DFT results

According to SevenNet-0 (machine-learned potential), Li2SiSe3 (space group Imm2) (cell parameters taken from Li2GeSe3) (remark: without LO-TO splitting) has a highest-frequency Γ mode without LO–TO splitting of 441 cm^-1.
According to HSEsol, C54 TiSi2 (space group Fddd) (remark: without LO-TO splitting) has a highest-frequency Γ mode without LO–TO splitting of 457 cm^-1.
At the PBEsol+D3(BJ) level, CsMg4Bi3 (space group P4/mmm) (remark: without LO-TO splitting) shows a highest-frequency Γ mode without LO–TO splitting of 267 cm^-1.
At the r²SCAN level, RaSrSTe (space group R3m) (+3% uniaxial strain along [0001]) (remark: without LO-TO splitting) shows a highest-frequency Γ mode without LO–TO splitting of 178 cm^-1.